{"compound": "Ta2V4O9", "space_group": "P-3c1", "system": "(0001) surface", "method": "r²SCAN", "ionization energy [eV]": 3.27}
{"compound": "Ge2TeI2", "space_group": "R-3m", "system": "(0001) surface", "method": "r2SCAN+rVV10", "ionization energy [eV]": 5.42}